When the pair formed by an off-center O_Ir substitutional defect and an interstitial N atom in Ir (iridium) (Fm-3m) (108-site supercell) is calculated with r2SCAN meta-GGA, the N-O distance (in the most stable configuration found) is 2.36 Å. We ran PW6B95-D3(BJ)//ωB97X-D3(BJ) on the abstraction reaction TaCl$_{5}$ + H → TaCl$_{4}$ + HCl in the gas phase (remark: the same calculation in ωB97M-V missed its lab check on transition metals' reaction enthalpies; strong spin-orbit coupling is left out) and found that its reaction enthalpy at 298 K is -74.6 kJ/mol. We ran r2SCAN meta-GGA on amorphous In-Ga-Zn oxide (In:Ga:Zn = 2:1:3) (remark: a learned potential made the glass) and found that its mean In-O bond length is 2.187 Å, its mean Ga-O bond length is 1.885 Å, its mean Zn-O bond length is 2.008 Å, its mean coordination number of In is 5.52, its mean coordination number of Ga is 4.26 and its mean coordination number of Zn is 4.17. When the transfer of one hydrogen atom from a ligand of adsorbed Ru(acac)3 onto the Ru(0001) surface to leave adsorbed Ru(CH$_{3}$C(O)CHC(CH$_{2}$)O)(acac)2 (acac: acetylacetonate) is calculated with harmonic transition-state theory on optB88-vdW//rev-vdW-DF2 (remark: the same calculation in rev-vdW-DF2 missed its lab check on barriers), the log10 of the reaction probability per collision from the gas (300 °C) is 0.0. When solid Hf(C5H5)2(CH3Se)2 (CH3Se has SMILES C[Se-]) (molecular crystal, space group P41212, 4 formula units per primitive cell) is calculated with r²SCAN+rVV10//rev-vdW-DF2 (remark: the same calculation in rev-vdW-DF2 missed its lab check on differences between like compounds), the static sublimation energy (no vibrations) is 128.7 kJ/mol and the sublimation enthalpy at 298 K is 124.3 kJ/mol. When the reaction Mo(PF2)(PF3)2* → Mo(PF2)(PF3)* + PF3* on Mo(110) is calculated with harmonic transition-state theory on rev-vdW-DF2 (remark: this method missed its lab check on barriers; further bonds break past the saddle), the log10 of the forward rate constant in s⁻¹ (200 °C) is 8.5, the log10 of the forward rate constant in s⁻¹ (300 °C) is 9.2, the log10 of the forward rate constant in s⁻¹ (400 °C) is 9.7 and the log10 of the backward rate constant in s⁻¹ (300 °C, per site at unit coverages) is 2.6. When the [1-10]-oriented step edge on the (110) face of MoSi$_{2}$ (moly disilicide) (C11b structure, unreconstructed, one layer high, from the vicinal (1 1 -1) surface with terraces 7.8 Å wide, second lowest-energy edge termination in PBEsol at midway chemical potentials, whose least coordinated atom is Si with 5 neighbours, stoichiometric, mean over the Si atoms with 9 neighbours within 3.13 Å) is calculated with DFT (PBEsol), the outward displacement from the bulk site (normal to the vicinal surface) is 0.08 Å and the mean change in its bond lengths from the bulk is 0.8 %. We ran r²SCAN+rVV10 on a Pca2_1 ZrO$_{2}$ (011) slab in vacuum (8 cation layers) (polar axis c, with 1 × (O replaced by N on the positive face and H⁺ added on the negative face) per 38 Å² cell) (remark: not checked against measurements) and found that its effective coordination number in cation layer 7 (counted from the polarization's positive face) is 6.8 and its effective coordination number in cation layer 8 (counted from the polarization's positive face) is 5.3. When a surface Hf atom (bonded to 6 O, and to F of the adsorbate; 1.4 Å below the adsorbate-free surface's top heavy atom) beside intact adsorbed hexafluoroacetylacetone (enol) on amorphous HfO2 with 6.7 OH per nm² (coverage 0.84 per nm²) is calculated with r²SCAN on r²SCAN+rVV10 geometries (remark: one small patch, and a learned potential made the glass; at best metastable, as a reacted form is lower; a bond of the surface opens), the Bader charge of Hf (ground state) is 2.66 e and the Bader charge of Hf (with the core hole, counting its charge) is 2.82 e. We ran r²SCAN with HSE06 band edges on an interstitial C atom in cubic scandium sesquioxide (with the pure elements as reservoirs) (remark: a lower state may be missing; not checked against measurements) and found that its formation energy with Fermi level in mid gap is 4.87 eV and its most stable charge with Fermi level in mid gap is 2 e. When a Ga atom (bonded to 4 O; 3.70 Å from the defect) at interstitial H (charge +1; as a hydroxyl; nearest metals Ga at 2.6 Å, Zn at 2.6 Å, Ga at 2.6 Å, Ga at 2.9 Å and Ga at 3.3 Å) in a-In–Ga–Zn–O with cation ratio In:Ga:Zn = 2:3:1 is calculated with r2SCAN meta-GGA (remark: such values missed their lab check; a learned potential made the glass), the quadrupole coupling C_Q of ⁷¹Ga is -8.8 MHz and the field-gradient asymmetry η is 0.62. We ran rev-vdW-DF2 on the surface reaction HCHO(a) → CH$_{2}$(a) + O(a) on the Si termination of CoSi$_{2}$(111) in the presence of 16.1 preadsorbed Si atoms per nm² (1.12 nm² cell) and found that its C-O distance in the transition state (breaking bond) is 2.58 Å, its magnitude of the transition state's imaginary frequency (rigid slab) is 90 cm-1, its net Bader charge on the adsorbate in the transition state is -1.97 e and its zero-point correction to the forward barrier is -0.11 eV.